{"formula": "the reaction Ru(acac)3* + O* → Ru(acac)2* + CH3C(O)2CHC(CH3)O* on Ru(10-11)", "case": "acac: acetylacetonate", "xc": "optB88-vdW//rev-vdW-DF2", "remark": "the same calculation in rev-vdW-DF2 missed its lab check; close to its periodic image, so may depend on the cell's size; the barrier may be far too high, as the path may not begin at the reactant's lowest pose; only an estimate, as no saddle converged", "activation barrier with respect to the separately adsorbed reactants [eV]": 2.32}
{"formula": "Al(CH3)2* + MoF5* → Al(CH3)2F* + MoF4* on Mo(110)", "xc": "r²SCAN+rVV10//rev-vdW-DF2", "remark": "the same calculation in rev-vdW-DF2 missed its lab check; only an estimate, as no saddle converged; the top lies below the separated reactants or products", "activation barrier with respect to the separately adsorbed reactants [eV]": -0.02}
{"formula": "reaction Rh(acac)(CO)2* + H* → Rh(CO)2* + Hacac* on Rh(111)", "case": "Hacac: acetylacetone (enol), acac: acetylacetonate", "xc": "optB88-vdW//rev-vdW-DF2", "remark": "the same calculation in rev-vdW-DF2 missed its lab check; the saddle is only one stage's, and another may be higher; DFT didn't follow the whole path", "activation barrier with respect to the separately adsorbed reactants [eV]": 1.30}